Computed values

formula; functional; minimum Cu-Cu distance [angstrom]
Σ55 (9-52)[11-2] symmetric tilt grain boundary in fcc Cu; r2SCAN; 2.31